Computed values

| formula | case | functional | remark | result |
|---|---|---|---|---|
| monolayer GaSe-type InTe on a polar monolayer of α-In2Se3-type Ga2Se3 | √3×√3 on 2×2 cells, rotated by 30°, the polar layer strained to fit, the polar layer's dipole away from GaSe-type InTe, which lies on its sixfold side | rev-vdW-DF2 | not checked against measurements | valence band edge E_v relative to the vacuum above the top surface -5.555 eV; conduction band minimum relative to the top vacuum level -4.934 eV |
| α-cristobalite SiO₂(101) at a hydroxyl coverage of 4.9 nm⁻² (one OH per silanol Si) | reaction O-Ge(OMe)3* + H2O → O-Ge(OH)(OMe)2* + MeOH (co-reactant's ligand exchange; following O-H* + Ge(OMe)4 → O-Ge(OMe)3* + MeOH; the grafted Ge is bonded to one O of the surface), lateral cell size 1.63 nm² | RPBE//r2SCAN+rVV10 | not checked against measurements | E_ads before reaction (negative = bound) -0.39 eV; net energy change from isolated reactants to isolated products -0.02 eV; reaction energy ΔE at the best site sampled, with reactants and products at infinite separation -0.08 eV; ΔE_rxn from separated reactants to products still adsorbed on the surface -0.31 eV; ΔE_des (gaseous product) 0.29 eV |
| ZrO₂:Sc,H (antipolar Pbca, Sc = 6.25% of cations, H = 3.12% of anions) | 0 GPa, Zr₃₀Sc₂O₆₂H₂ quasirandom supercell, single configuration | HSE06 on r2SCAN+rVV10 geometries | not checked against measurements | theoretical E_gap (counting any defect levels) 5.30 eV |
| SiHI2 adsorbed on Ru/Si-terminated CsCl-type RuSi(110) precovered with 2.1 tmm per nm² | 0.97 nm² cell, tmm: trimethylenemethane | rev-vdW-DF2 | - | nearest surface Ru distance from adsorbate Si 2.32 Å; nearest surface Ru distance from adsorbate I 2.78 Å; largest I-Si bond length inside the adsorbate 2.69 Å; d_Si–H of the adsorbed species 1.50 Å |
| amorphous In-Ga-Zn-O (In:Ga:Zn = 1:4:1) | Ga atom (bonded to 4 O at 1.81 to 1.85 Å), quenched sample no. 6, free of defects | LAK on r2SCAN geometries | such values missed their lab check; a learned potential made the glass | C_Q(⁷¹Ga) 20.4 MHz |
| α-MoO₃(010)-supported Co_2 cluster (bare support) | lowest-energy structure found, unreacted with the surface | HSE06+D3(BJ)//r2SCAN+rVV10 | the same calculation in r2SCAN+rVV10 missed its lab check; an atom lies within the surface; may include a change of the surface itself; includes the cost of raising sunken adatoms to the surface | −E_form per atom of the adsorbed cluster, relative to isolated adatoms (positive = stable) -0.41 eV; E_(N−1) + E_1 − E_N (adsorbed clusters and isolated adatom) -0.81 eV |
| Cl-modified Al(111) (10.9 Cl nm⁻² added to the bare surface) | recoil ejection of AlCl from the surface, kick along the outward normal to the group fragment of 1 Al and 1 Cl as a whole with ligands that it shared with its neighbours, which has 7 Al-Al and 1 Cl-Al bonds to the surface and whose Al lies 5.66 Å below the highest atom, 0.83 nm² cell at 0 K | DFT (r2SCAN) | - | ⟨d(Al-Al)⟩ to the surface before the kick 2.79 Å; pre-recoil Cl–Al bond distance between the kicked species and the surface 2.37 Å; Al-Cl bond distance internal to the group, pre-kick 2.34 Å; total Bader charge of the group before recoil -0.61 e; Bader partial charge on the recoil aluminum atom before it is kicked 0.26 e; average net atomic charge (Bader) per Al atom bonded to it before the recoil is applied 0.17 e |
| non-crystalline InGaZnO₄ | In atom (with a share of the trapped electrons; neighbours O at 2.08, 2.17 and 2.26 Å; nearest metal Ga at 2.64 Å; 1.57 Å from the defect) at an O vacancy with one H 2.2 Å away (charge -1; as H on metal; the missing O was bonded to 1 In, 1 Ga and 1 Zn; the metals nearest to the vacant site are In at 1.6 Å, Ga at 1.7 Å, Zn at 2.5 Å, Zn at 2.7 Å and Ga at 3.7 Å) | HSE06 ΔSCF on r2SCAN geometries | not checked against measurements; a learned potential made the glass; metals trap two of the electrons, and in HSE06 such forms are almost never as stable as charge +1; without the cell's charged background, about 0.2 eV higher per unit of positive charge | In 3d binding energy relative to the average for indium in the defect-free film -0.09 eV |